{"compound": "aqueous oxidation of the Si-H bond of Si(OSiH3)(SiH3)(OH)-H (a cluster model of silicon with oxygen) by peracetic acid", "system": "1 M etchant, +3 explicit H2O, multi-step oxidation", "method": "LC-ωPBE-D3(BJ)/SMD//B3LYP-D4", "remark": "this method missed its lab check; the change with temperature is unreliable", "log10 of the Eyring rate per bond in s⁻¹ (80 °C, 1 mol/L of etchant)": -5.2}
{"compound": "polar orthorhombic (Pca21) Hf0.5Zr0.5O2 with Te on 6.25% of the cation sites", "system": "stress-free, one quasi-random Hf15Zr15Te2O64 cell", "method": "LDA", "remark": "not checked against measurements", "lattice constant a [Å]": 5.220, "lattice constant b [Å]": 5.013, "lattice constant c [Å]": 5.026}
{"compound": "gaseous NbF", "system": "name: niobium monofluoride", "method": "binary-encounter-Bethe (BEB) theory on Hartree-Fock orbitals with an ωB97M-V threshold", "remark": "not checked against measurements; Hartree-Fock's electronic state may differ from DFT's", "total electron-impact ionization cross section at 8 eV [Å²]": 0.181, "total electron-impact ionization cross section at 10 eV [Å²]": 0.771, "total electron-impact ionization cross section at 12 eV [Å²]": 1.53, "total electron-impact ionization cross section at 15 eV [Å²]": 2.45, "total electron-impact ionization cross section at 20 eV [Å²]": 3.72, "total electron-impact ionization cross section at 30 eV [Å²]": 5.24}
{"compound": "cubic GaAs", "space_group": "F-43m", "system": "As PKA, PKA coordinated by 4 Ga, 144-atom supercell, 0 K, recoil about 3° off [110] and 33° from the direction to a bonded neighbor, impact parameter 0.2 Å with the As atom 4.0 Å ahead, single trajectory, PKA energy 27.1 eV", "method": "r2SCAN molecular dynamics", "distance of the struck atom from its site (at 5.37 fs) [Å]": 0.45, "distance of the struck atom from its site (at 8.15 fs) [Å]": 0.67, "distance of the struck atom from its site (at 12.56 fs) [Å]": 1.00, "distance of the struck atom from its site (at 19.21 fs) [Å]": 1.43, "distance of the struck atom from its site (at 26.37 fs) [Å]": 1.85, "distance of the struck atom from its site (at 40.45 fs) [Å]": 2.55}
{"compound": "the gas-phase ion-pair formation e⁻ + SnH3Et → SnH2Et⁺ + H⁻ + e⁻", "method": "ωB97M-V//ωB97X-D3(BJ)", "remark": "not checked against measurements", "thermochemical threshold energy at 0 K [eV]": 9.42}
{"compound": "wurtzite-structure AlN containing 8.33 at.% magnesium and 8.33 at.% zirconium relative to total cations", "system": "(0001) film, equibiaxial strain -2%, one SQS realization (Al40Mg4Zr4N48), single polarization domain", "method": "LDA", "remark": "the same calculation in r2SCAN+rVV10 missed its lab check", "piezoelectric constant d33,f of a clamped film (along its normal) [pm/V]": 4.73}
{"compound": "gas-phase ion-pair formation e⁻ + BMe3(AsH3) → BMe2(AsH3)⁺ + CH3⁻ + e⁻", "method": "ωB97M-V//ωB97X-D3(BJ)", "remark": "not checked against measurements", "thermochemical threshold energy at 0 K [eV]": 9.32}
{"compound": "SiCl3CH3 adsorbate on Ru(0001)", "method": "rev-vdW-DF2", "remark": "this method missed its lab check on binding energies", "harmonic free energy of adsorption at 10 Pa (200 °C) [eV]": 0.56, "harmonic free energy of adsorption at 10 Pa (300 °C) [eV]": 0.80, "harmonic free energy of adsorption at 10 Pa (400 °C) [eV]": 1.04}
{"compound": "excess Cu atom in non-crystalline Al2SiO5", "system": "total charge -1, EF halfway between the band edges, sample mean over cells with the metal at each cell's lowest-energy site", "method": "HSE06 on r2SCAN geometries", "remark": "not checked against measurements; a learned potential made the glass", "solution energy (against a free Cu atom) [eV]": 0.52}
{"compound": "the aqueous cleavage of the Ga-As bond of Ga(OH)2(H2O)-AsH2 (a cluster model of GaAs) by H3PO4", "system": "4 further explicit waters, etchant at 1 mol/L, a path on which the metal first binds the new group", "method": "ωB97M-V/SMD//B3LYP-D4", "remark": "this method missed its lab check; the change with temperature is unreliable; the metal has fewer neighbors than in many solids, so may react far more easily than its film; the metal may hold too few waters; ωB97M-V's barriers on metals are below measured ones", "Gibbs energy barrier at 80 °C (largest rise from the reactants or any minimum reached first) [kJ/mol]": 82.1, "log10 of the Eyring rate per bond in s⁻¹ (80 °C, 1 mol/L of etchant)": 0.7, "Gibbs energy barrier at 160 °C (largest rise from the reactants or any minimum reached first) [kJ/mol]": 83.1, "log10 of the Eyring rate per bond in s⁻¹ (160 °C, 1 mol/L of etchant)": 2.9}
{"compound": "cubic ZnTe", "space_group": "F-43m", "system": "O at the Te position", "method": "G0W0 from r2SCAN + r2SCAN+rVV10 relaxation energies", "remark": "spin-orbit coupling matters here, and is left out; a charge may not be stable; not converged with the cell's size; not checked against measurements", "transition level above valence band (0/-1) [eV]": 2.08, "transition level above valence band (-1/-2) [eV]": 1.99}
{"compound": "dissociative electron capture by gaseous GeF2Br2 to give GeFBr2 + F⁻", "method": "CCSD(T)//ωB97X-D3(BJ)", "remark": "not checked against measurements", "thermochemical threshold energy at 0 K [eV]": 1.85}
{"compound": "amorphous InGaZnO4 of low density (5.53 g/cm³)", "system": "metal atom (of those within 4 Å) whose 1s level changes most at an O vacancy (charge +2)", "method": "LAK on r2SCAN geometries", "remark": "such values missed their lab check; a learned potential made the glass; some sites include a lasting rearrangement of the glass", "size of the quadrupole coupling C_Q of ⁷¹Ga (highest of 10 sites where that is Ga) [MHz]": 64.5, "scatter (1σ) of the size of the quadrupole coupling C_Q of ⁷¹Ga (over 10 sites where that is Ga) [MHz]": 18.1}
{"compound": "one added water molecule (whole or as two hydroxyls) in amorphous Ga-Zn oxide (Ga:Zn = 2:1)", "system": "at a site beside a void where it rests at charge 0 as two hydroxyls, with O bonded to Ga at 1.87 Å, Zn at 2.06 Å, and O bonded to Ga at 1.88 Å, Zn at 2.05 Å, Fermi level at the conduction band minimum, against water vapour", "method": "r2SCAN", "remark": "a learned potential made the glass; not checked against measurements, and a related check on crystals missed; without dispersion; one site in one model", "formation energy (charge 0) [eV]": -1.04}
{"compound": "the 180° domain wall on (010) in polar orthorhombic (Pca21) HfO2", "system": "with the tetragonal pattern reversed and the polar layers in register, which is locally Pbca, at +2% biaxial strain across the polar axis", "method": "r2SCAN+rVV10", "mean bond length of Hf (inside a domain) [Å]": 2.163, "mean bond length of Hf (at the wall) [Å]": 2.160, "mean bond length of Hf (at the moving wall's transition state) [Å]": 2.200}
{"compound": "aqueous [MnCl(H2O)5]²⁺", "system": "octahedral, quintet", "method": "B3LYP-D4/C-PCM with no outer waters", "highest harmonic wavenumber [cm-1]": 3817}
{"compound": "am-Al2O3 with a surface F concentration of 7.2 at./nm²", "system": "Cl atom (in BCl2; bonded to B; Cl-B 1.75 Å) of reacted BCl3 (split into BCl2 (on O) and Cl (on Al)), coverage = 0.90/nm2", "method": "r2SCAN ΔSCF on r2SCAN+rVV10 geometries", "remark": "not checked against measurements; one small patch, and a learned potential made the glass; the surface is metastable, as it has a lower form; other products may be lower", "core-level Cl 2p3/2 binding-energy shift (relative to Cl bonded to B in gaseous BCl3) [eV]": -0.93, "initial-state part of the Cl 2p3/2 shift (relative to Cl bonded to B in gaseous BCl3) [eV]": -0.17, "final-state (screening) part of the Cl 2p3/2 shift (relative to Cl bonded to B in gaseous BCl3) [eV]": -0.76}
{"compound": "hexagonal AlTi2C", "space_group": "P63/mmc", "system": "Cu at the Al position", "method": "r2SCAN", "Bader charge of Cu [e]": -1.12, "magnetic moment of Cu [μB]": 0.0, "relaxation volume [Å³]": -1.7, "shortest Cu-Ti distance [Å]": 2.87, "shortest Cu-Al distance [Å]": 2.98}
{"compound": "amorphous In-Ga-Zn oxide (In:Ga:Zn = 2:1:2)", "system": "O atom (neighbours In at 2.08 Å (which has 5 O), Ga at 2.11 Å (5 O), In at 2.18 Å (5 O), In at 2.25 Å (6 O)), defect-free, quenched sample 3", "method": "r2SCAN", "remark": "not checked against measurements; a learned potential made the glass", "initial-state O 1s binding-energy shift (relative to its element's mean in the defect-free film) [eV]": -0.01}
{"compound": "diamond cubic Si", "space_group": "Fd-3m", "system": "divacancy, total spin moment of 1 μB in the -1 charge state and 0 μB in the -2 charge state", "method": "DD-r2SCAN", "remark": "the spin is unsure; may be a broken-symmetry spin state; from an extrapolated curve; such barriers missed their lab check, and real ones can be far lower", "classical capture barrier from the configuration-coordinate curves (electron capture at charge -1) [eV]": 0.01, "classical capture barrier from the configuration-coordinate curves (hole capture at charge -2) [eV]": 1.84}
{"compound": "free-standing (001) slab of polar orthorhombic (Pca21) ZrO2 with 6 cation layers", "system": "polarization along c, 1 NH2⁻ adsorbed on the positive surface and 1 H⁺ on the negative surface per 27 Å² cell", "method": "r2SCAN+rVV10", "remark": "not checked against measurements", "polar displacement in the film's middle as a share of the bulk's (along the bulk's direction) [%]": 110, "polar displacement of the cations relative to the anions in the film's middle (in-plane magnitude) [Å]": 0.010, "polar displacement of the cations relative to the anions in the film's middle (toward the positive face) [Å]": 0.319}
{"compound": "Br-covered Ge(111)", "system": "reaction H2(g) + Br* → H* + HBr(g) (exchange with a surface group; the two bonds swap partners) at a surface Ge atom, 1.25 nm² cell", "method": "transition-state theory on HSE06-D3(BJ)//r2SCAN+rVV10", "remark": "not checked against measurements; a higher saddle may lie on the way", "log10 of the rate of crossing the barrier in s⁻¹ (from the gas at 1 Torr, per free site, 300 °C)": -14.7, "log10 of the rate of crossing the barrier in s⁻¹ (from the gas at 1 Torr, per free site, 400 °C)": -11.9, "log10 of the rate of crossing the barrier in s⁻¹ (from the gas at 1 Torr, per free site, 500 °C)": -9.8}
{"compound": "abstraction MoCl5(g) + SiH3(g) → MoCl4(g) + SiH3Cl(g)", "method": "CCSD(T)//ωB97X-D3(BJ)", "remark": "the same calculation in ωB97M-V missed its lab check on transition metals' reaction enthalpies", "reaction enthalpy at 298 K [kJ/mol]": -275.3}
{"compound": "the gas-phase dissociative ionization e⁻ + Al(OSiH3) → Al⁺ + SiH3O + 2 e⁻", "method": "r2SCAN-D4//ωB97X-D3(BJ)", "remark": "not checked against measurements", "thermochemical threshold energy at 0 K [eV]": 11.85}